Q: What does LAK give for Nb5Sb4 (space group I4/m) (r2SCAN structure)?
A: The mean Fermi velocity v<sub>F</sub> is 3.81 ×10⁵ m/s.

Q: What does r²SCAN give for TiS (space group P-6m2) (r2SCAN structure)?
A: The mean Fermi velocity v<sub>F</sub> is 3.04 ×10⁵ m/s.

Q: What does r²SCAN give for ZnPd<sub>5</sub>Se (space group P4/mmm, tetragonal) (after r2SCAN structural relaxation)?
A: The mean Fermi velocity v<sub>F</sub> is 5.15 ×10⁵ m/s.

Q: What does r²SCAN+SOC give for BaPd2Bi2 (space group P21/m) (r2SCAN structure, axes b < a < c) (remark: without dispersion, so weakly bound layers or chains may lie too far apart)?
A: The mean Fermi velocity v<sub>F</sub> is 4.55 ×10⁵ m/s.

Q: What does r²SCAN+SOC give for AlPd<sub>5</sub>I<sub>2</sub> (space group I4/mmm, tetragonal) (after r2SCAN structural relaxation) (remark: without dispersion, so weakly bound layers or chains may lie too far apart)?
A: The mean Fermi velocity v<sub>F</sub> is 3.98 ×10⁵ m/s.

Q: What does r²SCAN+SOC give for RhHfSi (space group Pnma, orthorhombic) (after r2SCAN structural relaxation, unit cell with b < a < c)?
A: The mean Fermi velocity v<sub>F</sub> is 2.81 ×10⁵ m/s.

Task: estimate the HSE06 result for Au<sub>2</sub>Y (space group I4/mmm, tetragonal) (after r2SCAN structural relaxation).
Answer: mean Fermi velocity v<sub>F</sub> 8.75 ×10⁵ m/s

Task: estimate the r²SCAN+SOC result for rutile TaO<sub>2</sub> (space group P4<sub>2</sub>/mnm, tetragonal) (after r2SCAN structural relaxation) (remark: the lattice has imaginary phonons at 295 K in one or more functionals).
Answer: mean Fermi velocity v<sub>F</sub> 5.87 ×10⁵ m/s

Task: estimate the HSE06 result for Y2Pd2In (space group P4/mbm) (r2SCAN structure).
Answer: mean Fermi velocity v<sub>F</sub> 5.50 ×10⁵ m/s

Task: estimate the PBEsol result for AgCa (space group Cmcm, orthorhombic) (r2SCAN-optimized geometry with lattice parameters a < c < b).
Answer: mean Fermi velocity v<sub>F</sub> 6.74 ×10⁵ m/s

Q: What does PBEsol give for CsHgBr3 (space group Pm-3m) (r2SCAN structure) (remark: without dispersion, so weakly bound layers or chains may lie too far apart)?
A: The mean Fermi velocity v<sub>F</sub> is 5.20 ×10⁵ m/s.

Q: What does r²SCAN+SOC give for NiTiGe (space group Pnma, orthorhombic) (after r2SCAN structural relaxation, unit cell with b < a < c)?
A: The mean Fermi velocity v<sub>F</sub> is 2.23 ×10⁵ m/s.

Q: What does HSE06 give for TiRhSi (space group Pnma) (r2SCAN structure, axes b < a < c)?
A: The mean Fermi velocity v<sub>F</sub> is 2.88 ×10⁵ m/s.

Task: estimate the LAK result for InPd<sub>5</sub>As (space group P4/mmm, tetragonal) (after r2SCAN structural relaxation).
Answer: mean Fermi velocity v<sub>F</sub> 6.97 ×10⁵ m/s

Task: estimate the HSE06 result for SnNi<sub>2</sub>Hf<sub>2</sub> (space group P4/mbm, tetragonal) (after r2SCAN structural relaxation).
Answer: mean Fermi velocity v<sub>F</sub> 6.56 ×10⁵ m/s

Task: estimate the PBEsol result for Sn<sub>4</sub>Sr (space group Cmcm, orthorhombic) (r2SCAN-optimized geometry with lattice parameters a < c < b).
Answer: mean Fermi velocity v<sub>F</sub> 8.39 ×10⁵ m/s